AlGa2P2As [I-4m2, #119] by PBEsol → heat of formation -0.42 eV per atom
Na4SrTe2F2 [P4/mmm, #123] by PBE+D4 → heat of formation -1.57 eV per atom
Pt2Pd2Si3Ge [Pm] by PBE → heat of formation -0.57 eV per atom
GeSiO4 [P-42_1m, #113] by MACE-MPA-0 (machine-learned potential) → heat of formation -2.27 eV per atom
Rb2TeCl3Br3 [R3m, #160] by r2SCAN+rVV10 (remark: doubtful: it includes the strain energy of another functional's geometry) → heat of formation -1.46 eV per atom
RbLuF4 [R-3m, #166] by r²SCAN (remark: doubtful: it includes the strain energy of another functional's geometry) → heat of formation -3.89 eV per atom
NaCuNb2O6 [R3, #146] by SevenNet-l3i5 (machine-learned potential) → heat of formation -2.09 eV per atom
Mg2CuPAs [P3m1, #156] by PET-OMAD-S (machine-learned potential) → heat of formation -0.36 eV per atom
HfZrTi2O8 [Cm] by PBEsol → heat of formation -3.30 eV per atom
WMoSe4 [P-6m2, #187] by LDA → heat of formation -0.67 eV per atom
barium dichloride (BaCl2) [P-3m1, #164] by PBE+D3(BJ) → heat of formation -2.61 eV per atom; vs expt.: BaCl2 (Pnma): formation enthalpy -858 kJ/mol, or -2.96 eV/atom
Ag2PtF6 [P-3m1, #164] by PET-MAD-S 1.6+D3(BJ) (machine-learned potential) → heat of formation -1.44 eV per atom
Co2NiGe6 [P-3m1, #164] by PBE → heat of formation -0.16 eV per atom
CsBa2AsCl2 [P-6m2] by vdW-DF-C09 → heat of formation -2.04 eV per atom
Ru4GeSn [P-6m2, #187] by PBE (remark: doubtful: it includes the strain energy of another functional's geometry) → heat of formation 0.24 eV per atom
LaMn4In8 [I4/mmm, #139] by PBE (remark: doubtful: it includes the strain energy of another functional's geometry) → heat of formation 0.01 eV per atom
PbAl2HfO6 [R32] by TPSS (remark: doubtful: it includes the strain energy of another functional's geometry) → heat of formation -2.67 eV per atom
Mo2S3Te [Ima2, #46] by MACE-MPA-0 (machine-learned potential) → heat of formation -0.48 eV per atom
CaZn2Ga2 [P4/nmm, #129] by PBEsol → heat of formation -0.35 eV per atom
Zr2Ta2TiSe10 [P3m1, #156] by vdW-DF-cx → heat of formation -1.11 eV per atom
KNaAgI3 [Pmm2, #25] by SCAN (remark: doubtful: it includes the strain energy of another functional's geometry) → heat of formation -1.19 eV per atom
CsZr2P2 [I4/mmm, #139] by PBEsol (remark: doubtful: it includes the strain energy of another functional's geometry) → heat of formation -0.81 eV per atom
Na6InAuS4 [R-3, #148] by PBE (remark: doubtful: it includes the strain energy of another functional's geometry) → heat of formation -0.76 eV per atom
wurtzite AlSb [P63mc] by MACE-MPA-0 (machine-learned potential) → heat of formation -0.17 eV per atom; vs expt.: AlSb (sphalerite, F-43m): formation enthalpy -12.44 kcal/mol (298 K, extrapolated from 800 K with constant ΔCp, solid-electrolyte emf)